DFT results

r2SCAN run on AlPSe2S2 [P222] finished: energy of formation = -0.57 eV per atom